Relaxed structures from a DFT study of N on Ge's site at the 30° Shockley partial in Ge (Fd-3m)

They can include metastable forms and reference structures, such as a clean host or a free molecule. Learned potentials proposed many of the starting structures, and made any amorphous part.

The defect in the dipole's cell (Ge575N, charge +1), relaxed in r2SCAN:
576
Lattice="21.4749 -19.7064 0.976 20.3655 19.7064 -0.8394 0 0 16.0607" pbc="T T T"
Ge 12.512 9.422 -0.336
Ge 28.78 10.232 -0.29
Ge 17.224 6.146 -0.163
Ge 26.497 6.96 -0.186
Ge 19.523 9.42 -0.152
Ge 26.474 9.409 -0.199
Ge 14.845 10.253 -0.225
Ge 14.866 12.731 -0.21
Ge 17.282 3.687 -0.091
Ge 24.251 3.684 -0.073
Ge 24.191 6.138 -0.133
Ge 19.546 6.961 -0.133
Ge 21.844 10.235 -0.147
Ge 21.849 12.693 -0.12
Ge 17.211 13.524 -0.133
Ge 24.165 13.512 -0.147
Ge 17.263 15.985 -0.059
Ge 24.199 15.969 -0.082
Ge 21.948 2.86 -0.048
Ge 19.604 16.81 -0.033
Ge 19.764 -0.416 0.088
Ge 15.204 0.404 0.076
Ge 22.068 0.404 0.066
Ge 12.936 -0.432 0.156
Ge 12.971 -2.903 0.286
Ge 26.904 -2.854 0.278
Ge 29.335 -6.941 0.431
Ge 10.748 -6.306 0.457
Ge 31.667 -6.086 0.532
Ge 10.741 -3.899 0.457
Ge 31.693 -3.586 0.485
Ge 8.414 -7.038 0.578
Ge 6.137 -2.899 0.696
Ge 34.048 -2.82 0.895
Ge 6.193 -0.413 0.862
Ge 3.934 0.428 0.959
Ge 41.251 -0.422 1.086
Ge 38.956 0.422 1.139
Ge 4.226 2.885 1.196
Ge 6.598 3.685 1.277
Ge 34.244 -0.374 1.359
Ge 6.645 6.153 1.366
Ge 34.552 3.78 1.506
Ge 34.582 6.214 1.543
Ge 8.995 6.939 1.579
Ge 11.345 10.269 1.641
Ge 32.257 2.989 1.742
Ge 13.711 6.135 1.748
Ge 29.965 6.986 1.662
Ge 29.95 9.43 1.688
Ge 9.591 -0.654 1.792
Ge 11.434 2.808 1.753
Ge 13.755 3.668 1.834
Ge 27.666 6.158 1.814
Ge 16.038 6.963 1.825
Ge 16.025 9.429 1.797
Ge 25.314 10.226 1.819
Ge 25.311 12.677 1.843
Ge 18.462 2.865 1.943
Ge 25.417 2.867 1.94
Ge 20.777 3.682 1.948
Ge 27.701 3.71 1.883
Ge 20.714 6.139 1.886
Ge 23.028 6.956 1.875
Ge 23.001 9.411 1.859
Ge 18.356 10.239 1.851
Ge 18.371 12.7 1.877
Ge 20.698 13.518 1.897
Ge 23.069 16.805 1.949
Ge 25.578 0.414 2.027
Ge 20.746 15.976 1.967
Ge 16.298 -0.42 2.136
Ge 23.275 -0.416 2.066
Ge 30.098 -0.388 2.06
Ge 11.745 0.38 2.135
Ge 18.602 0.41 2.095
Ge 18.759 -16.818 2.192
Ge 21.082 -15.986 2.168
Ge 21.133 -13.527 2.244
Ge 21.077 -3.688 2.211
Ge 16.427 -2.876 2.226
Ge 23.392 -2.869 2.218
Ge 16.524 -12.683 2.307
Ge 23.461 -12.709 2.261
Ge 16.526 -10.234 2.331
Ge 23.48 -10.246 2.295
Ge 18.838 -9.416 2.291
Ge 25.81 -9.433 2.344
Ge 18.817 -6.962 2.279
Ge 25.801 -6.968 2.326
Ge 14.175 -6.167 2.344
Ge 21.131 -6.144 2.269
Ge 14.132 -3.712 2.291
Ge 28.092 -3.681 2.328
Ge 28.129 -6.146 2.409
Ge 9.579 -3.012 2.43
Ge 30.41 -2.817 2.407
Ge 32.244 0.641 2.405
Ge 30.492 -10.279 2.511
Ge 11.897 -9.466 2.452
Ge 11.884 -7.025 2.476
Ge 32.844 -6.949 2.574
Ge 7.255 -6.224 2.604
Ge 7.273 -3.783 2.65
Ge 35.191 -6.165 2.779
Ge 7.56 0.37 2.797
Ge 35.248 -3.7 2.869
Ge 37.609 -2.895 2.944
Ge 2.822 -0.428 2.957
Ge 0.54 0.419 3.01
Ge 37.888 -0.438 3.16
Ge 35.64 0.409 3.254
Ge 7.794 2.818 3.269
Ge 35.702 2.892 3.445
Ge 10.172 6.077 3.624
Ge 33.429 7.02 3.567
Ge 10.168 3.579 3.685
Ge 31.098 3.89 3.701
Ge 31.095 6.294 3.694
Ge 12.508 6.934 3.726
Ge 12.513 9.419 3.679
Ge 28.79 10.233 3.725
Ge 26.504 6.972 3.829
Ge 26.478 9.421 3.818
Ge 14.851 10.234 3.798
Ge 14.878 12.702 3.82
Ge 14.952 2.854 3.887
Ge 28.871 2.893 3.879
Ge 17.274 3.684 3.928
Ge 24.255 3.686 3.944
Ge 17.216 6.147 3.856
Ge 24.2 6.141 3.883
Ge 19.541 6.959 3.885
Ge 19.521 9.42 3.866
Ge 21.844 10.236 3.87
Ge 21.854 12.696 3.897
Ge 17.215 13.513 3.892
Ge 24.174 13.514 3.869
Ge 24.216 15.974 3.932
Ge 28.908 0.424 4.032
Ge 21.953 2.863 3.97
Ge 17.275 15.973 3.97
Ge 19.608 16.806 3.994
Ge 19.811 -0.411 4.096
Ge 26.649 -0.415 4.097
Ge 15.083 0.401 4.124
Ge 22.115 0.409 4.076
Ge 22.219 -16.817 4.164
Ge 17.635 -15.972 4.222
Ge 24.558 -15.989 4.19
Ge 17.601 -3.692 4.234
Ge 19.906 -2.867 4.208
Ge 12.771 -0.456 4.232
Ge 17.673 -13.516 4.291
Ge 24.617 -13.527 4.272
Ge 19.988 -12.697 4.262
Ge 26.958 -12.717 4.34
Ge 19.996 -10.239 4.295
Ge 15.37 -9.416 4.348
Ge 22.316 -9.425 4.299
Ge 15.35 -6.967 4.341
Ge 22.296 -6.966 4.286
Ge 24.618 -6.154 4.316
Ge 17.657 -6.146 4.288
Ge 24.566 -3.697 4.251
Ge 12.974 -2.904 4.308
Ge 26.88 -2.864 4.293
Ge 13.071 -10.257 4.432
Ge 26.985 -10.247 4.366
Ge 29.334 -6.952 4.441
Ge 29.324 -9.435 4.489
Ge 10.701 -6.173 4.48
Ge 31.672 -6.097 4.54
Ge 10.683 -3.71 4.488
Ge 31.687 -3.603 4.477
Ge 8.408 -7.025 4.594
Ge 6.18 -2.935 4.708
Ge 6.38 -0.465 4.823
Ge 34.077 -2.859 4.866
Ge 4.071 0.403 4.941
Ge 32.319 0.642 4.965
Ge 41.25 -0.43 5.148
Ge 34.46 -0.426 5.226
Ge 38.983 0.423 5.205
Ge 4.248 2.872 5.204
Ge 6.61 3.674 5.275
Ge 6.652 6.145 5.372
Ge 34.589 3.788 5.469
Ge 34.598 6.224 5.545
Ge 32.298 3 5.603
Ge 8.999 6.934 5.59
Ge 29.945 7.035 5.729
Ge 29.943 9.466 5.735
Ge 11.343 10.265 5.656
Ge 11.402 2.79 5.784
Ge 13.7 6.123 5.768
Ge 27.661 6.163 5.836
Ge 16.03 6.956 5.849
Ge 16.021 9.426 5.826
Ge 25.313 10.226 5.837
Ge 13.737 3.651 5.854
Ge 27.709 3.708 5.88
Ge 20.716 6.14 5.9
Ge 23.03 6.955 5.889
Ge 23.001 9.409 5.875
Ge 18.354 10.235 5.872
Ge 18.372 12.698 5.902
Ge 25.306 12.674 5.866
Ge 20.7 13.518 5.916
Ge 30.277 -0.364 5.954
Ge 18.466 2.866 5.956
Ge 25.418 2.868 5.964
Ge 20.777 3.683 5.964
Ge 20.751 15.977 5.988
Ge 23.077 16.807 5.965
Ge 16.336 -0.419 6.105
Ge 23.244 -0.417 6.128
Ge 18.631 0.412 6.083
Ge 25.539 0.415 6.105
Ge 18.764 -16.811 6.206
Ge 21.085 -15.979 6.188
Ge 21.073 -3.687 6.231
Ge 16.434 -2.875 6.234
Ge 23.386 -2.872 6.238
Ge 21.137 -13.52 6.262
Ge 16.537 -12.674 6.311
Ge 23.462 -12.701 6.28
Ge 16.531 -10.225 6.345
Ge 23.482 -10.239 6.311
Ge 18.843 -9.412 6.308
Ge 18.816 -6.958 6.3
Ge 25.807 -6.961 6.339
Ge 21.13 -6.143 6.288
Ge 14.139 -3.71 6.313
Ge 28.105 -3.667 6.334
Ge 11.575 0.354 6.257
Ge 11.898 -9.454 6.441
Ge 25.813 -9.427 6.362
Ge 11.888 -7.02 6.441
Ge 14.183 -6.163 6.354
Ge 28.139 -6.138 6.416
Ge 30.435 -2.803 6.4
Ge 30.491 -10.286 6.525
Ge 32.837 -6.956 6.589
Ge 7.252 -6.239 6.636
Ge 9.548 -3.004 6.581
Ge 7.254 -3.798 6.704
Ge 35.186 -6.176 6.794
Ge 35.239 -3.715 6.872
Ge 2.868 -0.424 6.944
Ge 7.384 0.408 6.922
Ge 37.594 -2.894 6.958
Ge 0.573 0.415 7.022
Ge 37.823 -0.43 7.19
Ge 35.569 0.46 7.244
Ge 9.525 -0.65 7.254
Ge 7.759 2.842 7.303
Ge 35.682 2.924 7.45
Ge 10.164 6.082 7.644
Ge 33.436 7.034 7.569
Ge 10.151 3.588 7.708
Ge 31.142 3.76 7.655
Ge 31.138 6.207 7.69
Ge 12.503 6.937 7.744
Ge 12.511 9.421 7.695
Ge 26.495 6.967 7.847
Ge 26.473 9.414 7.835
Ge 28.782 10.229 7.767
Ge 14.844 10.25 7.823
Ge 14.965 2.853 7.899
Ge 28.879 2.898 7.89
Ge 17.28 3.688 7.942
Ge 17.223 6.147 7.871
Ge 24.192 6.139 7.902
Ge 19.546 6.96 7.9
Ge 19.523 9.419 7.883
Ge 21.844 10.235 7.887
Ge 14.863 12.729 7.853
Ge 21.849 12.693 7.916
Ge 17.207 13.525 7.911
Ge 24.166 13.512 7.888
Ge 29.115 0.453 7.991
Ge 21.948 2.861 7.987
Ge 24.25 3.685 7.961
Ge 17.257 15.988 7.993
Ge 24.2 15.968 7.955
Ge 19.601 16.809 8.012
Ge 19.768 -0.413 8.131
Ge 26.79 -0.412 8.093
Ge 15.203 0.404 8.107
Ge 22.075 0.407 8.118
Ge 22.227 -16.819 8.177
Ge 17.631 -15.97 8.234
Ge 24.567 -15.993 8.197
Ge 19.9 -2.868 8.228
Ge 12.936 -0.432 8.186
Ge 17.67 -13.512 8.304
Ge 24.621 -13.531 8.283
Ge 19.987 -12.696 8.279
Ge 19.999 -10.237 8.311
Ge 22.319 -9.42 8.316
Ge 22.304 -6.96 8.302
Ge 17.647 -6.144 8.306
Ge 24.628 -6.147 8.331
Ge 17.594 -3.688 8.253
Ge 24.575 -3.685 8.265
Ge 12.972 -2.903 8.318
Ge 26.901 -2.866 8.305
Ge 26.962 -12.727 8.351
Ge 26.984 -10.254 8.38
Ge 13.056 -10.23 8.444
Ge 15.368 -9.419 8.364
Ge 15.34 -6.97 8.36
Ge 29.322 -9.441 8.503
Ge 29.326 -6.957 8.455
Ge 10.749 -6.306 8.492
Ge 10.741 -3.898 8.49
Ge 31.663 -3.612 8.483
Ge 8.416 -7.04 8.623
Ge 31.66 -6.105 8.555
Ge 6.139 -2.902 8.731
Ge 34.041 -2.889 8.862
Ge 6.195 -0.415 8.905
Ge 3.937 0.426 9.006
Ge 34.337 -0.448 9.151
Ge 41.235 -0.425 9.169
Ge 38.929 0.414 9.24
Ge 4.227 2.884 9.232
Ge 6.598 3.685 9.311
Ge 6.644 6.153 9.399
Ge 34.589 3.797 9.491
Ge 32.273 0.641 9.604
Ge 34.591 6.229 9.553
Ge 8.994 6.938 9.612
Ge 32.29 3.027 9.69
Ge 29.981 6.959 9.741
Ge 29.959 9.411 9.749
Ge 11.343 10.266 9.672
Ge 9.595 -0.655 9.822
Ge 11.433 2.808 9.784
Ge 13.71 6.136 9.779
Ge 27.669 6.161 9.842
Ge 16.024 9.429 9.839
Ge 13.754 3.669 9.865
Ge 27.707 3.713 9.892
Ge 20.713 6.138 9.918
Ge 16.038 6.963 9.861
Ge 23.027 6.956 9.908
Ge 23.002 9.41 9.891
Ge 18.354 10.24 9.886
Ge 25.314 10.225 9.853
Ge 18.368 12.703 9.916
Ge 25.313 12.675 9.876
Ge 20.695 13.518 9.932
Ge 18.462 2.863 9.974
Ge 25.424 2.864 9.97
Ge 20.775 3.681 9.981
Ge 20.742 15.977 10.007
Ge 23.067 16.804 9.986
Ge 23.299 -0.414 10.119
Ge 30.187 -0.415 10.117
Ge 18.596 0.409 10.13
Ge 25.616 0.414 10.096
Ge 18.754 -16.82 10.218
Ge 21.079 -15.988 10.199
Ge 21.081 -3.685 10.246
Ge 16.294 -0.42 10.168
Ge 11.747 0.38 10.165
Ge 21.131 -13.528 10.278
Ge 16.535 -12.678 10.328
Ge 23.46 -12.709 10.294
Ge 23.48 -10.246 10.327
Ge 18.843 -9.413 10.322
Ge 18.82 -6.959 10.311
Ge 21.135 -6.141 10.302
Ge 14.132 -3.713 10.324
Ge 16.425 -2.877 10.258
Ge 23.399 -2.868 10.255
Ge 16.531 -10.229 10.36
Ge 25.81 -9.433 10.376
Ge 25.801 -6.968 10.356
Ge 14.175 -6.169 10.379
Ge 28.132 -6.151 10.436
Ge 28.092 -3.684 10.355
Ge 30.424 -2.856 10.435
Ge 30.489 -10.281 10.544
Ge 11.9 -9.468 10.491
Ge 11.884 -7.027 10.512
Ge 9.581 -3.012 10.463
Ge 32.833 -6.954 10.605
Ge 7.256 -6.225 10.644
Ge 7.276 -3.785 10.685
Ge 35.162 -6.125 10.829
Ge 7.57 0.372 10.829
Ge 35.186 -3.634 10.929
Ge 37.559 -2.873 10.979
Ge 2.816 -0.429 11.005
Ge 0.529 0.419 11.068
Ge 37.673 -0.404 11.224
Ge 35.315 0.448 11.342
Ge 7.797 2.82 11.3
Ge 35.667 2.897 11.466
Ge 33.433 6.986 11.597
Ge 10.17 3.581 11.717
Ge 10.174 6.078 11.656
Ge 31.139 6.155 11.748
Ge 12.511 9.423 11.711
Ge 31.153 3.697 11.774
Ge 12.509 6.937 11.758
Ge 26.48 9.415 11.85
Ge 28.793 10.224 11.768
Ge 14.844 10.251 11.831
Ge 14.951 2.853 11.917
Ge 28.863 2.906 11.895
Ge 17.216 6.142 11.886
Ge 24.201 6.139 11.913
Ge 19.54 6.958 11.915
Ge 26.507 6.964 11.861
Ge 19.522 9.418 11.895
Ge 21.843 10.235 11.9
Ge 14.859 12.729 11.856
Ge 21.855 12.694 11.927
Ge 17.2 13.531 11.92
Ge 24.175 13.512 11.899
Ge 21.957 2.861 11.999
Ge 17.273 3.681 11.958
Ge 24.26 3.684 11.974
Ge 17.245 15.996 12.001
Ge 24.22 15.971 11.962
Ge 19.585 16.81 12.024
Ge 19.808 -0.414 12.126
Ge 22.111 0.407 12.108
Ge 29.066 0.474 12.099
Ge 22.211 -16.817 12.2
Ge 17.62 -15.985 12.245
Ge 24.552 -15.988 12.223
Ge 19.903 -2.87 12.24
Ge 26.771 -0.406 12.151
Ge 15.079 0.4 12.155
Ge 17.657 -13.529 12.322
Ge 24.615 -13.527 12.304
Ge 19.977 -12.703 12.295
Ge 19.992 -10.243 12.327
Ge 22.315 -9.423 12.332
Ge 22.302 -6.963 12.32
Ge 17.652 -6.153 12.32
Ge 17.598 -3.698 12.266
Ge 24.583 -3.686 12.287
Ge 12.973 -2.905 12.34
Ge 26.908 -2.855 12.332
Ge 12.769 -0.457 12.263
Ge 26.955 -12.718 12.372
Ge 26.981 -10.248 12.398
Ge 15.365 -9.434 12.381
Ge 15.346 -6.98 12.373
Ge 24.628 -6.145 12.35
Ge 13.068 -10.283 12.465
Ge 29.318 -9.439 12.523
Ge 29.323 -6.957 12.475
Ge 10.701 -6.177 12.514
Ge 10.684 -3.713 12.521
Ge 31.648 -3.646 12.513
Ge 8.411 -7.032 12.632
Ge 31.656 -6.127 12.577
Ge 6.181 -2.931 12.736
Ge 33.937 -2.738 12.915
Ge 6.391 -0.463 12.85
Ge 4.086 0.405 12.967
Ge 41.164 -0.422 13.174
Ge 38.858 0.432 13.25
Ge 4.249 2.874 13.233
Ge 6.612 3.677 13.305
Ge 33.924 -0.208 13.37
Ge 6.654 6.147 13.402
Ge 34.529 3.66 13.524
Ge 34.54 6.131 13.584
Ge 9 6.937 13.621
N 32.239 0.686 13.66
Ge 32.274 2.621 13.701
Ge 11.344 10.268 13.69
Ge 11.404 2.791 13.814
Ge 13.7 6.124 13.798
Ge 29.972 6.969 13.758
Ge 16.022 9.424 13.847
Ge 29.955 9.419 13.759
Ge 13.738 3.652 13.885
Ge 27.715 3.698 13.924
Ge 20.716 6.138 13.928
Ge 27.667 6.15 13.864
Ge 16.031 6.955 13.875
Ge 23.029 6.954 13.917
Ge 23.001 9.408 13.903
Ge 18.353 10.238 13.896
Ge 25.312 10.222 13.866
Ge 18.37 12.702 13.92
Ge 25.307 12.671 13.895
Ge 20.699 13.519 13.939
Ge 30.552 -0.195 14.013
Ge 18.467 2.863 13.984
Ge 25.423 2.865 13.989
Ge 20.778 3.682 13.991
Ge 20.749 15.979 14.008
Ge 23.075 16.807 13.987
Ge 16.331 -0.422 14.133
Ge 23.259 -0.42 14.142
Ge 18.623 0.409 14.109
Ge 25.561 0.41 14.12
Ge 18.733 -16.811 14.248
Ge 21.066 -15.981 14.219
Ge 21.129 -13.52 14.294
Ge 16.492 -12.734 14.348
Ge 23.46 -12.694 14.31
Ge 23.489 -10.228 14.343
Ge 18.823 -9.437 14.339
Ge 18.806 -6.977 14.33
Ge 21.122 -6.153 14.319
Ge 14.137 -3.717 14.343
Ge 21.071 -3.695 14.261
Ge 16.43 -2.878 14.264
Ge 23.385 -2.875 14.268
Ge 11.577 0.355 14.288
Ge 16.507 -10.27 14.377
Ge 25.825 -9.406 14.393
Ge 25.831 -6.93 14.374
Ge 14.18 -6.172 14.384
Ge 28.161 -3.588 14.376
Ge 11.899 -9.473 14.472
Ge 11.888 -7.034 14.471
Ge 28.173 -6.086 14.453
Ge 30.531 -2.707 14.45
Ge 30.492 -10.282 14.558
Ge 32.833 -6.952 14.627
Ge 9.548 -3.002 14.611
Ge 7.249 -6.231 14.662
Ge 7.254 -3.793 14.732
Ge 35.161 -6.114 14.815
Ge 35.181 -3.623 14.904
Ge 2.867 -0.424 14.949
Ge 7.39 0.411 14.949
Ge 37.556 -2.874 14.989
Ge 0.57 0.42 15.017
Ge 37.65 -0.405 15.226
Ge 9.528 -0.649 15.285
Ge 7.762 2.844 15.332
Ge 35.327 0.476 15.362
Ge 35.656 2.917 15.532
Ge 33.425 6.997 15.61
Ge 10.153 3.589 15.738
Ge 31.164 3.631 15.726
Ge 10.165 6.083 15.674
Ge 31.15 6.111 15.717
Ge 12.505 6.937 15.774
Ge 14.967 2.852 15.929
Ge 28.863 2.891 15.943
Ge 29.131 0.454 16.006
Ge 26.808 -0.405 16.099
Ge 22.222 -16.817 16.203
Ge 24.564 -15.99 16.223
Ge 17.61 -15.976 16.282
Ge 17.655 -13.522 16.343
Ge 24.622 -13.528 16.31
Ge 19.976 -12.701 16.31
Ge 19.994 -10.243 16.341
Ge 22.315 -9.422 16.346
Ge 22.303 -6.963 16.331
Ge 17.641 -6.152 16.335
Ge 17.591 -3.694 16.281
Ge 24.58 -3.685 16.293
Ge 19.896 -2.872 16.255
Ge 26.964 -12.722 16.379
Ge 26.988 -10.248 16.41
Ge 15.359 -9.437 16.394
Ge 15.335 -6.983 16.388
Ge 24.628 -6.144 16.361
Ge 13.05 -10.259 16.475
Ge 29.325 -9.43 16.533
